Calculated properties

Within r2SCAN meta-GGA, Sn-site Rh in rutile SnO₂ [P4₂/mnm, no. 136] (total magnetization (μB): 2 for q = +1, 1 for q = 0) (remark: this method missed its lab check) is found to have a (0/+) thermodynamic transition level above the valence band edge of 0.49 eV and a (0/+) thermodynamic transition level below the conduction band edge of 1.28 eV.

an adsorbed nickel atom on a freestanding β-Sb monolayer was studied in rev-vdW-DF2 (remark: depends on the cell's size; such values missed their lab check), where its (0/+) thermodynamic transition level above the valence band edge equals -0.17 eV, its (0/+) thermodynamic transition level below the conduction band edge equals 1.40 eV and its (+1/0) charge transition level relative to the vacuum level equals -5.13 eV.

Interstitial Ta in Al2SbAs [P-4m2] (an ordered alloy) was studied in DD-RSH-CAM (remark: a lower state may be missing; spin-orbit coupling matters here, and is left out; less sure for a partly filled d or f shell; this method missed its lab check), where its (+/2+) thermodynamic transition level above the valence band edge equals 0.79 eV, its (+/2+) thermodynamic transition level below the conduction band edge equals 0.64 eV, its (0/+) thermodynamic transition level above the valence band edge equals 1.19 eV and its (0/+) thermodynamic transition level below the conduction band edge equals 0.23 eV.

Within r2SCAN+rVV10 with HSE06 band edges, Cr on Pb's site in galena (PbS) [Fm-3m] (remark: spin-orbit coupling matters here, and is left out; less sure for a partly filled d or f shell; this method missed its lab check) is found to have a (0/+) thermodynamic transition level above the valence band edge of 0.57 eV and a (0/+) thermodynamic transition level below the conduction band edge of 0.23 eV.

an interstitial Y in porous organosilicate glass (SiCOH) (methyl:Si ratio 2:3) (average of the lowest-energy sites of the cells) was studied in HSE06 on r2SCAN geometries (remark: not checked against measurements; the glass is a bond-switching model), where its (+/2+) thermodynamic transition level above the valence band edge equals 1.73 eV and its (0/+) thermodynamic transition level above the valence band edge equals 5.57 eV.

Pb_Ga in free-standing monolayer GaSe was studied in dielectric-dependent range-separated hybrid r2SCAN (remark: such values missed their lab check), where its (0/+) thermodynamic transition level above the valence band edge equals 1.84 eV, its (0/+) thermodynamic transition level below the conduction band edge equals 1.90 eV, its (+1/0) charge transition level relative to the vacuum level equals -4.95 eV, its (−/0) thermodynamic transition level above the valence band edge equals 2.49 eV, its (−/0) thermodynamic transition level below the conduction band edge equals 1.25 eV and its (0/-1) charge transition level relative to the vacuum level equals -4.30 eV.

Within HSE06 hybrid DFT, Hf-site La adjacent to Hf-site Y in zircon-type HfSiO₄ (lowest-energy configuration for each charge state) (remark: not checked against measurements) is found to have a (−/0) thermodynamic transition level above the valence band edge of 0.50 eV, a pressure coefficient of the (0/-1) transition level relative to the valence band maximum of -4 meV/GPa and a shift per unit pressure of the (0/-1) trap depth measured from the conduction band edge, E_C − E_T of 28 meV/GPa.

As on N's site next to Cd on Ga's site in wurtzite GaN [P63mc] (in its lowest form at each charge) was studied in DD-r2SCAN (remark: the pair may not be bound; its two charges lie on unlike sites or axes; not checked against measurements), where its (−/0) thermodynamic transition level above the valence band edge equals 1.82 eV, its pressure coefficient of the (0/-1) transition level relative to the valence band maximum equals 9 meV/GPa and its shift per unit pressure of the (0/-1) trap depth measured from the conduction band edge, E_C − E_T equals 28 meV/GPa.

Within HSE06 hybrid DFT, Al-site Zr in ordered Ga₀.₇₅Al₀.₂₅P [P4̄3m, no. 215] (ordered phase of the alloy) (remark: less sure for a partly filled d or f shell; this method missed its lab check) is found to have a (0/+) thermodynamic transition level above the valence band edge of 1.43 eV, a (0/+) thermodynamic transition level below the conduction band edge of 0.86 eV, a (−/0) thermodynamic transition level above the valence band edge of 2.11 eV and a (−/0) thermodynamic transition level below the conduction band edge of 0.18 eV.

Within HSE06 hybrid DFT, O-site N adjacent to Hf-site Y in o-HfO₂ [Pca2₁, no. 29] (lowest-energy configuration for each charge state) (remark: not checked against measurements) is found to have a (0/+) thermodynamic transition level above the valence band edge of 1.98 eV, a pressure coefficient of the (+1/0) transition level relative to the valence band maximum of -8 meV/GPa and a shift per unit pressure of the (+1/0) trap depth measured from the conduction band edge, E_C − E_T of 16 meV/GPa.

Te-site B in ZnTe was studied in HSE06 hybrid DFT (remark: spin-orbit coupling matters here, and is left out; a charge may not be stable), where its (0/+) thermodynamic transition level above the valence band edge equals 0.02 eV and its (0/+) thermodynamic transition level below the conduction band edge equals 2.31 eV.

Antisite B on the N sublattice in c-BN (total magnetization (μB): 1 for q = -1, 0 for q = -2) was studied in HISS (remark: this method missed its lab check), where its (2−/−) thermodynamic transition level above the valence band edge equals 4.34 eV and its (2−/−) thermodynamic transition level below the conduction band edge equals 2.31 eV.

Within r2SCAN meta-GGA, Be-site Li adjacent to Be-site Li in wurtzite BeO [P6₃mc, no. 186] (lowest-energy configuration for each charge state) (remark: its two charges lie on unlike sites or axes; one charge would lose its carrier to a band; not checked against measurements) is found to have a (−/0) thermodynamic transition level above the valence band edge of -0.17 eV, a pressure coefficient of the (0/-1) transition level relative to the valence band maximum of -11 meV/GPa and a shift per unit pressure of the (0/-1) trap depth measured from the conduction band edge, E_C − E_T of 60 meV/GPa.

Ti-site K in tetragonal PbTiO₃ [P4mm, no. 99] was studied in G₀W₀@r2SCAN + r2SCAN relaxation energies (remark: the host's gap is unsure; the carriers probably lie mostly on the host's atoms; not converged with the cell's size; not checked against measurements), where its (3−/−) thermodynamic transition level above the valence band edge equals 0.59 eV.

Ga-site Cu in ordered Ga₀.₈₇₅Al₀.₁₂₅As [F4̄3m, no. 216] (ordered alloy, Wyckoff position 4a, coordinated by 4 As at an average distance of 2.46 Å) was studied in r2SCAN with HSE06 band edges (remark: spin-orbit coupling matters here, and is left out; less sure for a partly filled d or f shell; may be too deep; only probably shallow; this method missed its lab check), where its (−/0) thermodynamic transition level above the valence band edge equals 0.14 eV and its (−/0) thermodynamic transition level below the conduction band edge equals 1.34 eV.

S on C's site next to a vacancy of C in C [Fd-3m] (net spin 1 μB at charge -1 and 0 μB at charge -2) was studied in r2SCAN meta-GGA (remark: this method missed its lab check), where its (2−/−) thermodynamic transition level above the valence band edge equals 4.00 eV and its (2−/−) thermodynamic transition level below the conduction band edge equals 0.36 eV.

Se-site P in 2H-WSe₂ (total magnetization (μB): 1 for q = 0, 0 for q = -1) was studied in HSE06 hybrid DFT, where its (−/0) thermodynamic transition level above the valence band edge equals 0.13 eV and its (−/0) thermodynamic transition level below the conduction band edge equals 1.31 eV.

Al-site Si in corundum (Al₂O₃) (net magnetization 1 μB (q = 0), 0 μB (q = -1), metastable geometry for q = 0) was studied in DD-r2SCAN (remark: it has rearranged away from the named sites; one charge is never the lowest (negative U)), where its (−/0) thermodynamic transition level above the valence band edge equals 6.99 eV and its (−/0) thermodynamic transition level below the conduction band edge equals 3.16 eV.

Within r2SCAN with HSE06 band edges, Ar in an interstitial position in Aurivillius-phase SrBi₂Ta₂O₉ [Cmc2₁, no. 36] (remark: the carriers may be the host's own; a lower state may be missing; the guest may have taken a host atom's site; the host's gap is unsure; the carriers probably lie mostly on the host's atoms) is found to have a (0/2+) thermodynamic transition level above the valence band edge of 1.70 eV and a (0/2+) thermodynamic transition level below the conduction band edge of 2.06 eV.

Cd on Ga's site in ZnInGaO4 [R3m] was studied in HSE06 hybrid DFT (remark: the carriers may be the host's own; a charge may not be stable; the host's gap may be too narrow; not checked against measurements), where its (0/+) thermodynamic transition level above the valence band edge equals 0.32 eV and its (0/+) thermodynamic transition level below the conduction band edge equals 2.74 eV.

Within DD-RSH-CAM + a hydrogenic model with r2SCAN's band mass, Al in an interstitial position in CdTe (remark: a lower state may be missing; spin-orbit coupling matters here, and is left out; the guest may have taken a host atom's site; this method missed its lab check) is found to have a (0/+) thermodynamic transition level above the valence band edge of 1.95 eV and a (0/+) thermodynamic transition level below the conduction band edge of 0.01 eV.

Within HISS, Pt on Ge's site in rutile GeO2 [P42/mnm] (net spin 1 μB at charge +1 and 0 μB at charge 0) (remark: this method missed its lab check) is found to have a (0/+) thermodynamic transition level above the valence band edge of 0.75 eV and a (0/+) thermodynamic transition level below the conduction band edge of 4.29 eV.

Within r2SCAN meta-GGA, interstitial Ti in amorphous HfO₂ (average of the lowest-energy sites of the cells) (remark: not checked against measurements; a learned potential made the glass; an electronic state is unsure) is found to have a (2+/3+) thermodynamic transition level above the valence band edge of 3.03 eV.

Within HSE06 hybrid DFT, Pt on Ti's site in rhombohedral BaTiO3 [R3m] (remark: spin-orbit coupling matters here, and is left out; less sure for a partly filled d or f shell; a charge may not be stable; the host's gap is unsure) is found to have a (2−/−) thermodynamic transition level above the valence band edge of 3.11 eV and a (2−/−) thermodynamic transition level below the conduction band edge of 1.05 eV.

Ge-site C in ordered GeSe₀.₂₅S₀.₇₅ [P1̄, no. 2] (at the 2i position of the ordered alloy, a site surrounded by 2 S and 1 Se atoms at 2.47 Å on average) was studied in r2SCAN+rVV10 with HSE06 band edges (remark: a charge may not be stable), where its (+/2+) thermodynamic transition level above the valence band edge equals 0.26 eV, its (+/2+) thermodynamic transition level below the conduction band edge equals 1.36 eV, its (0/+) thermodynamic transition level above the valence band edge equals 0.73 eV, its (0/+) thermodynamic transition level below the conduction band edge equals 0.88 eV, its (−/0) thermodynamic transition level above the valence band edge equals 0.94 eV and its (−/0) thermodynamic transition level below the conduction band edge equals 0.68 eV.

Within HSE06 hybrid DFT, Al-site Zn adjacent to H in an interstitial position in AlN (total magnetization (μB): 1 for q = -1, 0 for q = -2) (remark: one charge is never the lowest (negative U); the pair isn't bound at some charges) is found to have a (2−/−) thermodynamic transition level above the valence band edge of 2.87 eV and a (2−/−) thermodynamic transition level below the conduction band edge of 2.73 eV.

Within HSE06 hybrid DFT, Hf-site Sc adjacent to a vacant O site in ordered Hf₀.₅Zr₀.₅O₂ [Pc, no. 7] (atomically ordered alloy, global-minimum geometry for each charge state q) (remark: its two charges lie on unlike sites or axes; not checked against measurements) is found to have a (−/0) thermodynamic transition level above the valence band edge of 4.27 eV, a pressure coefficient of the (0/-1) transition level relative to the valence band maximum of -5 meV/GPa and a shift per unit pressure of the (0/-1) trap depth measured from the conduction band edge, E_C − E_T of 16 meV/GPa.

Interstitial Co in Si2CN4 [Aea2] was studied in HSE06 hybrid DFT (remark: a lower state may be missing; less sure for a partly filled d or f shell; the carriers may be the host's own; a charge may not be stable; the host's gap may be too narrow; this method missed its lab check), where its (3−/2−) thermodynamic transition level above the valence band edge equals 5.47 eV and its (3−/2−) thermodynamic transition level below the conduction band edge equals 0.31 eV.

Within DD-RSH-CAM, Cd on Y's site in rhombohedral YOF [R-3m] (remark: a charge may not be stable; an unsure finite-size correction; the carriers may be the host's own; the host's gap may be too wide; this method missed its lab check) is found to have a (5−/4−) thermodynamic transition level above the valence band edge of 8.27 eV and a (5−/4−) thermodynamic transition level below the conduction band edge of 0.25 eV.

Within DD-RSH-CAM, In on Ti's site in cubic SrTiO3 [Pm-3m] (remark: set by a bond between the host's own atoms, which hardly bind the guest; this method missed its lab check) is found to have a (−/+) thermodynamic transition level above the valence band edge of 1.03 eV and a (−/+) thermodynamic transition level below the conduction band edge of 3.24 eV.

Within HSE06 hybrid DFT, Al in an interstitial position in orthorhombic MoO₃ (remark: a lower state may be missing; a charge may not be stable; the host's gap is unsure; this method missed its lab check) is found to have a (+/2+) thermodynamic transition level above the valence band edge of 2.45 eV, a (+/2+) thermodynamic transition level below the conduction band edge of 1.06 eV, a (0/+) thermodynamic transition level above the valence band edge of 2.66 eV and a (0/+) thermodynamic transition level below the conduction band edge of 0.86 eV.

Within DD-RSH-CAM, Ti in an interstitial position in zinc-blende ZnS (remark: a lower state may be missing; less sure for a partly filled d or f shell; this method missed its lab check) is found to have a (2+/3+) thermodynamic transition level above the valence band edge of 0.69 eV, a (2+/3+) thermodynamic transition level below the conduction band edge of 3.40 eV, a (+/2+) thermodynamic transition level above the valence band edge of 2.60 eV and a (+/2+) thermodynamic transition level below the conduction band edge of 1.50 eV.